Calculated properties

| formula | symmetry | system | method | remark | result |
|---|---|---|---|---|---|
| Pd4GeSi | P-6, No. 174 | -2.25% equibiaxial strain in (0001) | r2SCAN | - | out-of-plane strain ε⊥ for the (0001) orientation 3.604 % |
| AlGaO3 | R3c, No. 161 | +1% strain along the [0001] axis, no transverse cell relaxation | PBEsol | doubtful | uniaxial tensile stress (negative in compression) 3.992 GPa |